We ran DFT (PBEsol) on NbPd2 (Immm) and found that its incompressibility is 223 GPa.

When Cs2PbCl2Br2 (I4/mmm) is calculated with DFT-LDA, the computed VBM–CBM gap is 2.36 eV.

We ran DFT (PBEsol) on In5Ga2P3As4 (R3m) (remark: without LO-TO splitting) and found that its top zone-centre optical mode is 326 cm-1.

We ran HSE06 hybrid DFT on ordered CsSbS0.5Se1.5 (P1) and found that its largest normal-mode wavenumber at the simulation cell's Brillouin-zone center is 334.4 cm-1.

We ran r2SCAN meta-GGA on Ca3SeC3 (P-6m2) and found that its V/N is 19.1 Å³/atom.

We ran SCAN on ordered HgS0.25Se0.5Te0.25 (P2/m) (remark: doubtful) and found that its DOS near EF (about ±0.2 eV) is 0.500 states/eV per atom.

When HfScTa4 (F-43m) is calculated with DFT (PBEsol), the ΔEf is 0.18 eV atom⁻¹.

We ran HSE06 hybrid DFT on ordered Zn0.75Hg0.25S0.75Se0.25 (Pm) and found that its ΔEf is -0.75 eV atom⁻¹.

We ran PET-OMat-S (machine-learned potential) on LiInAs (P-3m1) and found that its incompressibility is 38 GPa.

When LaFe2Ga2 (I4/mmm) is calculated with r2SCAN+rVV10, the magnetic moment per atom is 0.96 Bohr magnetons per atom.

We ran G0W0+BSE on AlVO4 (Fd-3m) and found that its Eb^exc of the direct-exciton ground state is 1.667 eV, its EX (lowest bright state) is 3.754 eV and its refractive index n at 589 nm with electron-hole interaction is 2.061.

When Na2MgZrTe4 (P2/m) is calculated with SevenNet-l3i5 (machine-learned potential), the ΔEf is -0.92 eV atom⁻¹.

When Sr2AlO4 (I4/mmm) is calculated with DFT-LDA, the V/N is 12.3 Å³/atom.

We ran DFT (PBEsol) on MoAs (P-6m2) (under uniaxial strain of -3% in the [0001] direction, other dimensions fixed) and found that its basal-plane resistivity due to electron-phonon scattering at 300 K is 13.40 micro-ohm cm, its phonon-limited electrical resistivity ρc at 300 K is 9.733 micro-ohm cm, its total EPC strength λ is 0.238 and its conduction-electron mean free path at 300 K is 10.11 nm.

When Na2MgSiTe4 (I-42m) is calculated with DFT (PBEsol) (remark: doubtful), the total (electronic + ionic) dielectric constant is 14.4.

When MgNb2Ni3 (P4/mmm) ((001) in-plane biaxial strain of +0.8%) is calculated with PET-OMAD-S (machine-learned potential), the energy relative to the unstrained structure is 0.787 meV atom⁻¹ and the mean in-plane stress (negative in compression) is 1.163 GPa.

We ran r2SCAN+rVV10 on CaMgInZn2 (F222) (remark: doubtful: it includes the strain energy of another functional's geometry) and found that its enthalpy of mixing ΔH_mix from the I4/mmm end members CaMg2Zn2 and CaIn2Zn2 is -37.06 meV atom⁻¹.

We ran PBEsol+DMFT on ZrMoS3Te (P3m1) and found that its largest screened d-shell local moment in the paramagnetic phase is 0.078 μ_B, its max. instantaneous d moment is 1.748 μ_B and its ratio of the quasiparticle effective mass to the band mass is 1.017.

When WB2 (R-3m) is calculated with r2SCAN+rVV10, the ΔEf is -0.35 eV atom⁻¹.

When Ag4TiS4 (I-42m) is calculated with DFT (PBEsol), the ρ_calc is 5.351 g/cm^3, the nearest-neighbor distance averaged over all atoms is 2.398 Å, the unit cell dimension a is 5.901 Å, the cell parameter along the c axis is 10.83 Å and the mean distance d_avg of the 5 nearest atoms from the S site is 2.468 Å.

We ran WC on Au2AgZn (P4/mmm) (at p = 12 GPa) and found that its DOS near EF (about ±0.2 eV) is 0.258 states/eV per atom and its average electron speed at the Fermi level is 12.14 10⁵ m/s.

When BaMgSbF (P4/nmm) is calculated with MS-PBEl, the computed minimum direct energy gap is 1.398 eV.

When MgGeAs2O8 (C2/m) (using the MgGeP2O8 cell parameters) is calculated with r2SCAN meta-GGA, the lowest zone-center optical phonon frequency (negative if imaginary) is 155.3 cm-1, the average electronic part of the relative permittivity is 3.301 and the long-wavelength index of refraction (isotropic average) is 1.817.

We ran TM on TaRhAu2 (P4/mmm) and found that its DOS near EF (about ±0.2 eV) is 1.186 states/eV per atom and its average electron speed at the Fermi level is 2.552 10⁵ m/s.